formula & system & method & remark & estimated outward translational kinetic energy of emitted TiO far from the surface, given a recoil of 10.32 eV [eV] & estimated outward translational kinetic energy of emitted TiO far from the surface, given a recoil of 12.25 eV [eV] & estimated outward translational kinetic energy of emitted TiO far from the surface, given a recoil of 15.35 eV [eV] \\
\hline
initially bare TiN(100), then modified (N replaced by O: 8.4 per nm²) & recoil ejection of TiO from the surface, kick along the outward normal to the group TiO as a whole with ligands that it shared with its neighbours, which has 2 Ti-N, 2 Ti-O and 4 O-Ti bonds to the surface and whose Ti lies 0.36 Å below the highest atom, 0.71 nm² cell at 0 K & r²SCAN molecular dynamics & not checked against measurements & 0.13 & 2.57 & 5.81 \\